First-principles data

Zr substituting for Hf at the (-111) twin boundary in monoclinic HfO2, substituting for Hf 0.6 Å from the boundary plane, charge 0, one solute atom per 1.32 nm² by r²SCAN (remark: not checked against measurements) -> solute segregation energy, referenced to a substitutional site in bulk HfO2 (negative values favour segregation) -0.05 eV